According to HSE06 on r2SCAN geometries, an O atom (bonded to 3 Ga at 1.86 to 1.93 Å) in amorphous Ga2O3 (defect-free, quenched sample 8) (remark: such values missed their lab check; a learned potential made the glass) has a ¹⁷O quadrupole coupling constant (C_Q) of 6.33 MHz. At the HSE06 level, the Ca-N pair (Ca$_{\mathrm{Hf}}$–N$_{\mathrm{O}}$) in baddeleyite-type HfO$_2$ (charge +1, spin 1, on the O site with 3 Hf at a mean 2.08 Å, about C1 symmetry, nucleus: O with 3 Hf at 2.07 to 2.12 Å, 2.55 Å from the atom with the most spin) shows a PAW-sphere p spin population of the atom of 0.050 electrons. According to harmonic transition-state theory on rev-vdW-DF2, the reaction Ru(cymene)* + O* → Ru(cyclo[C(C(CH3)2)CHCHC(CH3)CHCH])* + OH* on Ru(10-11) (cymene: p-cymene) (remark: this method missed its lab check on barriers; an adsorbate's ring lies on the surface, and has nearly left its metal; the barrier may be too low, as DFT didn't follow the whole path) has a log10 k$_b$ (s⁻¹ per site, unit coverages) at 300 °C of 0.2. According to rev-vdW-DF2, the reaction TiCpCl2* → TiCl2* + (Cp)* on Si-terminated TiSi(210) (axes b < c < a) (remark: this method puts whole depositions too far uphill) has a reaction energy with each species adsorbed separately of 0.59 eV. At the r2SCAN ΔSCF on r2SCAN+rVV10 geometries level, a Si atom (in a molecule with no bond to the surface; bonded to 3 O and C) of intact adsorbed SiMe(OMe)3 on α-cristobalite SiO$_2$(101) with 4.9 Q³ silanols/nm² (0.61 nm⁻² coverage) (remark: not checked against measurements) shows a core-level Si 2p3/2 binding-energy shift (relative to Si bonded to 3 O and C in gaseous SiMe(OMe)3) of 0.94 eV, an initial-state part of the Si 2p3/2 shift (relative to Si bonded to 3 O and C in gaseous SiMe(OMe)3) of 1.58 eV and a final-state (screening) part of the Si 2p3/2 shift (relative to Si bonded to 3 O and C in gaseous SiMe(OMe)3) of -0.64 eV. According to r2SCAN, Zn$_2$SnO$_4$ (P$_{4122}$) doped to 1.5×10²¹ cm⁻³ with W on the Sn sublattice (12.5% of sites) (periodic neutral impurities, r2SCAN lattice of the undoped host, spin-orbit coupling neglected) (remark: the same calculation in HSE06 missed its lab check; dopant states pin the Fermi level, so the carrier count is an estimate) has an E$_F$ relative to the VB edge of 2.708 eV and a blue shift of the absorption edge of 0.696 eV. According to PBEsol, the band of the Mo-F stretch of F bonded to Al and Mo (the 2nd highest in wavenumber of 3 such; one mode per cell) at the reacting site after the step MoF6 → MoF5* + F* on bare Al(111) surface (simulation cell of 1.1 nm²) (remark: such values missed their lab check in r2SCAN+rVV10; the product may have lower forms) has a harmonic frequency of 361 1/cm. According to PBE0-D3(BJ)/SMD//B3LYP-D4, aqueous-phase scission of the silicon–oxygen bond in Si(OH)F$_2$-OSiH$_3$ (a molecular model for SiO$_2$) by the OH⁻ ion (1 extra explicit H2O, 1 M etchant, associative mechanism) (remark: this method missed its lab check; the change with temperature is unreliable; with so few waters the barrier may be far off) has a log10 of the per-bond transition state theory rate in s⁻¹ at 80 °C in 1 M etchant of 3.8.